scalar-relativistic LDA run on free pair of neutral sodium and palladium atoms, state: lowest found, energy reference: free atoms (remark: not checked against measurements) finished: interatomic potential energy U(r) at r = 1.8 Å = 0.895 eV, interatomic potential energy U(r) at r = 2 Å = -0.605 eV, interatomic potential energy U(r) at r = 2.2 Å = -1.320 eV
scalar-relativistic ωB97M-V run on free pair of neutral xenon and lutetium atoms, state: lowest found, energy reference: free atoms (remark: not checked against measurements) finished: interatomic potential energy U(r) at r = 0.9 Å = 465.2 eV, interatomic potential energy U(r) at r = 1 Å = 302.7 eV, interatomic potential energy U(r) at r = 1.1 Å = 202.4 eV, interatomic potential energy U(r) at r = 1.2 Å = 137.3 eV, interatomic potential energy U(r) at r = 1.3 Å = 95.39 eV, interatomic potential energy U(r) at r = 1.4 Å = 66.97 eV
scalar-relativistic Hartree-Fock run on free pair of neutral chromium and thallium atoms, state: lowest found, energy reference: free atoms (remark: not checked against measurements) finished: interatomic potential energy U(r) at r = 0.3 Å = 10743.6 eV, interatomic potential energy U(r) at r = 0.35 Å = 7146.2 eV, interatomic potential energy U(r) at r = 0.4 Å = 4869.2 eV, interatomic potential energy U(r) at r = 0.45 Å = 3436.9 eV, interatomic potential energy U(r) at r = 0.5 Å = 2497.6 eV, interatomic potential energy U(r) at r = 0.6 Å = 1374.2 eV
scalar-relativistic CCSD(T) run on free pair of neutral lithium and cadmium atoms, state: lowest found, energy reference: free atoms (remark: not checked against measurements) finished: interatomic potential energy U(r) at r = 1.4 Å = 7.639 eV, interatomic potential energy U(r) at r = 1.5 Å = 5.592 eV, interatomic potential energy U(r) at r = 1.6 Å = 4.132 eV, interatomic potential energy U(r) at r = 1.8 Å = 2.316 eV, interatomic potential energy U(r) at r = 2 Å = 1.178 eV, interatomic potential energy U(r) at r = 2.2 Å = 0.532 eV